Computed values

formula; symmetry; method; remark; ΔH_f [eV/atom]; experimental value
Pd5InP; P4/mmm; DFT (PBE); -; -0.56; -
InTe (indium(II) telluride); P6̄m2; optB88-vdW; -; -0.35; InTe (I4/mcm): formation enthalpy -17.2 kcal/mol (298 K)
HfZr₄CN₄; R3m; vdW-DF2; doubtful: it includes the strain energy of another functional's geometry; -1.71; -
BaAl₂HfO₆; P4/mmm; DFT (PBE); -; -2.81; -